DFT results

We ran r2SCAN+rVV10 on Na₂Sc₂NpSe₆ (C2/m, no. 12) and found that its mean Bader charge (Na) is 0.86 e, its mean Bader charge (Sc) is 1.81 e, its mean Bader charge (Np) is 1.90 e and its mean Bader charge (Se) is -1.21 e. When double perovskite Sr₂MnUO₆ is calculated with r2SCAN+U, the mean Bader charge (Sr) is 1.63 e, the mean Bader charge (Mn) is 1.58 e, the mean Bader charge (U) is 2.91 e and the mean Bader charge (O) is -1.29 e. When La3Au9Ga2 (Immm) is calculated with r2SCAN meta-GGA, the mean Bader charge (La) is 1.71 e, the mean Bader charge (Au) is -0.66 e and the mean Bader charge (Ga) is 0.39 e. When Hg₂Mo₂O₇ (P1̄, no. 2) is calculated with r2SCAN meta-GGA, the mean Bader charge (Hg) is 0.67 e, the mean Bader charge (Mo) is 2.81 e and the mean Bader charge (O) is -1.00 e. When RaPtPoO₆ (P312, no. 149) is calculated with r2SCAN meta-GGA, the mean Bader charge (Ra) is 1.75 e, the mean Bader charge (Pt) is 1.71 e, the mean Bader charge (Po) is 2.82 e and the mean Bader charge (O) is -1.05 e. When Y₅Fe₂Se₂ (Cmcm, no. 63) is calculated with r2SCAN meta-GGA, the mean Bader charge (Y) is 1.33 e, the mean Bader charge (Fe) is -1.69 e and the mean Bader charge (Se) is -1.62 e. We ran r2SCAN meta-GGA on Y2Rh6B (Fm-3m) and found that its mean Bader charge (Y) is 1.70 e, its mean Bader charge (Rh) is -0.58 e and its mean Bader charge (B) is 0.08 e. When WCr₄Ru (F4̄3m, no. 216) is calculated with r2SCAN meta-GGA, the mean Bader charge (W) is 0.11 e, the mean Bader charge (Cr) is 0.16 e and the mean Bader charge (Ru) is -0.75 e.